| Formula | Symmetry | Theory | Result |
|---|---|---|---|
| LaYTi2O5S2 | I4mm | r2SCAN | optical dielectric constant 6.20; lowest zone-center optical phonon frequency 66 1/cm; highest zone-centre vibrational frequency including the LO shift 1025 1/cm |
| pseudobrookite-type Sc<sub>2</sub>TiO<sub>5</sub> | - | r2SCAN | optical dielectric constant 4.44; lowest zone-center optical phonon frequency 103 1/cm; highest zone-centre vibrational frequency including the LO shift 862 1/cm; mean polar phonon frequency 233 1/cm |
| Gd<sub>4</sub>W<sub>4</sub>SiO<sub>20</sub> | I4<sub>1</sub>/a, No. 88 | HSE06, on the structure from r2SCAN | optical dielectric constant 3.80 |
| Rh<sub>2</sub>Si<sub>3</sub>Te<sub>3</sub> | R-3, No. 148 | HSEsol | optical dielectric constant 15.40; lowest zone-center optical phonon frequency 76 1/cm; highest zone-centre vibrational frequency including the LO shift 445 1/cm |
| Cu2Ti3O8 | C2/m | HSE06, on the structure from r2SCAN+U | optical dielectric constant 5.01 |
| Mg2Ti3O8 | P1 | PBE0 | optical dielectric constant 4.42; lowest zone-center optical phonon frequency 116 1/cm; highest zone-centre vibrational frequency including the LO shift 875 1/cm |
| Na14Cu7Ti5Sn2O28 | P-1 | HSE06, on the structure from r2SCAN+U | optical dielectric constant 3.89 |
| Zr<sub>2</sub>TiO<sub>6</sub> | Pbcn, No. 60 | r2SCAN | optical dielectric constant 5.42; lowest zone-center optical phonon frequency 71 1/cm; highest zone-centre vibrational frequency including the LO shift 844 1/cm |
| ScNbO4 | P21212 | r2SCAN | optical dielectric constant 5.40; lowest zone-center optical phonon frequency 86 1/cm; highest zone-centre vibrational frequency including the LO shift 819 1/cm; mean polar phonon frequency 110 1/cm |
| Cu<sub>2</sub>(BF<sub>4</sub>)F<sub>3</sub> | P-1, No. 2 | HSE06, on the structure from r2SCAN+U+rVV10 | optical dielectric constant 2.10 |
| In4Ge4Si4AsP3 | Cm | r2SCAN | optical dielectric constant 12.13 |
| ordered Ge<sub>0.5</sub>Si<sub>0.5</sub>As | Cm, No. 8 | r2SCAN | optical dielectric constant 8.52; lowest zone-center optical phonon frequency 31 1/cm; highest zone-centre vibrational frequency including the LO shift 428 1/cm; maximum eigenvalue of the total (electronic + ionic) static dielectric tensor 10.4 |
| Na<sub>5</sub>(CN<sub>2</sub>)<sub>2</sub>(N<sub>3</sub>) | I4/mmm, No. 139 | r2SCAN | optical dielectric constant 2.69; lowest optical phonon frequency 96 1/cm; highest zone-centre vibrational frequency including the LO shift 2214 1/cm; Pekar factor 1/ε<sub>∞</sub> − 1/ε_0 0.223 |
| Tl3PbNbO5 | Cm | HSE06 | optical dielectric constant 6.58; lowest zone-center optical phonon frequency 42 1/cm; highest zone-centre vibrational frequency including the LO shift 696 1/cm |
| ZnMoN<sub>2</sub> | P6<sub>3</sub>/mmc, No. 194 | r2SCANh | optical dielectric constant 12.50; lowest zone-center optical phonon frequency 55 1/cm; highest zone-centre vibrational frequency including the LO shift 756 1/cm |
| Pb<sub>2</sub>TiO<sub>4</sub> | P4<sub>2</sub>/mbc, No. 135 | r2SCANh | optical dielectric constant 5.45; lowest zone-center optical phonon frequency -81 1/cm; highest zone-centre vibrational frequency including the LO shift 670 1/cm |
| ZnAl<sub>3</sub>As<sub>3</sub>Se | Pmn2<sub>1</sub>, No. 31 | HSEsol | optical dielectric constant 7.73; lowest zone-center optical phonon frequency 60 1/cm; highest zone-centre vibrational frequency including the LO shift 410 1/cm |
| KNaBa2Mg2Ga2Se8 | P-4 | r2SCAN | optical dielectric constant 4.97; lowest zone-center optical phonon frequency -17 1/cm; highest zone-centre vibrational frequency including the LO shift 337 1/cm |
| LiHoMgWN4 | I-4 | r2SCAN | optical dielectric constant 5.35; lowest zone-center optical phonon frequency 123 1/cm; highest zone-centre vibrational frequency including the LO shift 912 1/cm; mean polar phonon frequency 246 1/cm |
| SrCdTaN<sub>3</sub> | Cc, No. 9 | HSE06 | optical dielectric constant 5.23; lowest zone-center optical phonon frequency 85 1/cm; highest zone-centre vibrational frequency including the LO shift 897 1/cm |
| Cs<sub>7</sub>Li<sub>4</sub>TlTa<sub>4</sub>O<sub>16</sub> | Pm, No. 6 | r2SCANh | optical dielectric constant 2.88; lowest zone-center optical phonon frequency -32 1/cm; highest zone-centre vibrational frequency including the LO shift 895 1/cm |
| Na<sub>3</sub>Mg<sub>6</sub>Al(PO<sub>4</sub>)<sub>6</sub> | R-3c, No. 167 | r2SCAN | optical dielectric constant 2.69; lowest optical phonon frequency 78 1/cm; highest zone-centre vibrational frequency including the LO shift 1149 1/cm; Pekar factor 1/ε<sub>∞</sub> − 1/ε_0 0.295 |
| AgBi<sub>2</sub>InS<sub>5</sub> | C2/m, No. 12 | r2SCAN | optical dielectric constant 10.75; lowest optical phonon frequency 21 1/cm; highest zone-centre vibrational frequency including the LO shift 327 1/cm; maximum principal refractive index n<sub>max</sub> 3.47; average Born effective charge of In 4.40 e |
| Li<sub>2</sub>Ti<sub>3</sub>Pd<sub>2</sub>AuIn<sub>3</sub> | Imm2, No. 44 | HSEsol | optical dielectric constant 22.18; lowest zone-center optical phonon frequency 75 1/cm; highest zone-centre vibrational frequency including the LO shift 419 1/cm |
| Zn<sub>8</sub>(NH<sub>2</sub>)<sub>8</sub>ClF<sub>7</sub> | P1, No. 1 | r2SCAN | optical dielectric constant 2.36; lowest zone-center optical phonon frequency 38 1/cm; highest zone-centre vibrational frequency including the LO shift 3537 1/cm; mean polar phonon frequency 151 1/cm |
| CuAlSiAs2S | C2221 | r2SCANh | optical dielectric constant 8.68; lowest zone-center optical phonon frequency 73 1/cm; highest zone-centre vibrational frequency including the LO shift 457 1/cm |
| Cd<sub>3</sub>SeS<sub>2</sub> | Fdd2, No. 43 | r2SCAN | optical dielectric constant 5.83 |
| Zn(OH)<sub>2</sub>·H<sub>2</sub>O | R3, No. 146 | r2SCAN | optical dielectric constant 2.32; lowest zone-center optical phonon frequency 70 1/cm; highest zone-centre vibrational frequency including the LO shift 3722 1/cm; mean polar phonon frequency 134 1/cm |
| SrCu2Sn2Te4 | Cm | r2SCAN | optical dielectric constant 19.20 |
| Ca<sub>7</sub>(CN<sub>2</sub>)<sub>3</sub>F<sub>8</sub> | R-3m, No. 166 | r2SCANh | optical dielectric constant 2.51; lowest zone-center optical phonon frequency 19 1/cm; highest zone-centre vibrational frequency including the LO shift 2241 1/cm |
| HfTiO4 | I41md | PBE0 | optical dielectric constant 4.94; lowest zone-center optical phonon frequency 10 1/cm; highest zone-centre vibrational frequency including the LO shift 823 1/cm |
| AgBS<sub>2</sub> | I-42d, No. 122 | r2SCAN | optical dielectric constant 7.04; lowest zone-center optical phonon frequency 44 1/cm; highest zone-centre vibrational frequency including the LO shift 681 1/cm |